DFT results

[DFT (r2SCAN)] NaCl-type tin monosulfide: formation energy = -0.4 eV/atom; vs experiment: SnS (herzenbergite, Pnma): formation enthalpy -24 kcal/mol
[MACE-MPA-0 (machine-learned potential)] TiHfCN (space group P3m1, no. 156): formation energy = -1.3 eV/atom
[DFT-PBE] yttrium disilicide (space group R-3m, no. 166): formation energy = -0.6 eV/atom
[DFT (LDA)] ordered Na0.25Li1.75Se (space group P-43m, no. 215): formation energy = -1.3 eV/atom
[MS2] TaSiC2 (space group P3m1, no. 156) (remark: doubtful: it includes the strain energy of another functional's geometry): formation energy = 0.2 eV/atom
[DFT-PBEsol] BAlSb2 (space group R3m, no. 160): formation energy = 0.3 eV/atom
[DFT (LDA)] Li2AgGe (space group F-43m, no. 216): formation energy = -0.4 eV/atom
[DFT-PBEsol] TaW2 (space group I4/mmm, no. 139): formation energy = -0.1 eV/atom
[DFT-PBEsol] ordered Ta0.5Nb0.5N (space group P-6m2, no. 187), superlattice period 1 + 1: formation energy = -1.3 eV/atom
[DFT-PBEsol] zinc aluminum telluride (space group I-4, no. 82): formation energy = -0.4 eV/atom
[DFT (r2SCAN)] TiLi2Al (space group Fm-3m, no. 225): formation energy = 0.1 eV/atom
[WC] Hf2ZrTaN4 (space group I-4m2, no. 119): formation energy = -2.0 eV/atom
[MACE-MPA-0 (machine-learned potential)] Ga3PBi2 (space group I-4m2): formation energy = -0.1 eV/atom
[DFT-PBEsol] ZrWGe2 (space group P-6m2): formation energy = 0.0 eV/atom
[vdW-DF-cx] LiGaGe (space group F-43m, no. 216): formation energy = -0.3 eV/atom
[DFT-PBEsol] LuScInN3 (space group I4mm, no. 107): formation energy = -1.3 eV/atom